Compound  Symmetry  Case  Functional  Remark  Result
BaN3Cl  P21/m  (010) surface, 4.4 Å film  DFT-HSE06  -  ⟨d_NN⟩ 1.851 Å; vertical distance between the film's topmost and bottommost nuclei 3.788 Å; minimum interatomic distance 1.152 Å
M-type LuTaO4  C2/c, #15  tantalum-site cobalt (CoTa), 1 in 4  r²SCAN+rVV10  doubtful  calculated maximum gap around the Fermi energy 1.585 eV
B2 Mo1 Ni1(010)  P2_1/m, #11  9.1 Å film  mBEEF  -  electron work function 5.03 eV
C1 Zr3(11-20)  R-3m, #166  4.9 Å film  DFT-HSE06  -  density of states within about 0.2 eV of the Fermi energy 0.837 states/eV per atom
Al1 N7 Sc6  R-3m, #166  -  DFT-r2SCAN  -  ΔH_f -2.05 eV atom⁻¹
Al3 Ga3 Y2(0001)  R-3m, #166  9.3 Å film  DFT-HSE06  doubtful  density of states within about 0.2 eV of the Fermi energy 0.533 states/eV per atom
Al2 Sb1 Zr5  Fmmm, #69  antimony-site tin (SnSb), 1 in 4  DFT (LDA)  -  density of states within about 0.4 eV of the Fermi energy 1.181 states/eV per atom
Ni1 Rb2 Sb2  -  (100)-oriented film, about 7 Å thick (on the ordered crystal's own axes), with Bi for the outermost Sb  HSE12  -  calculated energy band gap 1.20 eV
Al5 P2 Sb3  Imm2, #44  neutral missing antimony atom (VSb) (site 1 of 2), 30-atom cell  DFT-PBEsol  doubtful: the moment doesn't fit the electron count, so bands are partly filled on this k-mesh  net magnetic moment of the simulation cell (spin only) 0.556 μB; maximum atom-resolved spin moment 0.104 μB
Nb1 Pt5 Ta3  Imm2, #44  -  PET-OMat-S (machine-learned potential)  -  volume per atom 16.6 Å³/atom
PuSb  Fm-3m  (001) surface, 12.3 Å film  PBEsol+SOC  -  total magnetic moment per atom 2.34 μB/atom
PtPdTe4  C2/m  -  MACE-MPA-0 (machine-learned potential)  without LO-TO splitting  highest Γ-point phonon frequency 160 cm⁻¹